Simulation summary

bare W(110) slab, trichloro(propyl)silane adsorbed, in-plane cell area 1.13 nm² by optB88-vdW//r²SCAN+rVV10 (remark: not checked against measurements) → non-dissociative adsorption energy (negative if bound) -0.89 eV
pair of neutral Se and Rb atoms in vacuum, energies in the center-of-mass system, classical scattering by the repulsive branch of the lowest state identified by scalar-relativistic r²SCAN (remark: not checked against measurements) → momentum transfer cross-section σ_mt at a collision energy of 100 eV 4.67 Å², momentum transfer cross-section σ_mt at a collision energy of 300 eV 2.80 Å², momentum transfer cross-section σ_mt at a collision energy of 1000 eV 1.47 Å², momentum transfer cross-section σ_mt at a collision energy of 3000 eV 0.774 Å²
amorphous InGaZnO4 with a low mass density of 5.24 g cm⁻³, O atom (bonded to 2 Ga and 1 Zn; 2.88 Å from the defect) at interstitial H (charge -1; as a hydroxyl; nearest metals In at 2.6 Å, Zn at 2.6 Å, Ga at 3.0 Å, Ga at 3.0 Å and Ga at 3.1 Å) by DFT-r2SCAN (remark: such values missed their lab check; a learned potential made the glass; metals trap two of the electrons, and in HSE06 such forms are almost never as stable as charge +1) → C_Q(¹⁷O) 4.89 MHz, electric-field-gradient (EFG) asymmetry η 0.81
gas-phase reaction Rh(Me-amd)(CO)2 → Rh(CO)2 + Me-amd, Me-amd: N,N'-dimethylacetamidinate by CCSD(T)//PBE0-D3(BJ) (remark: not checked against measurements; the program warned about an electronic state) → ΔH_rxn at 298 K 414.1 kJ/mol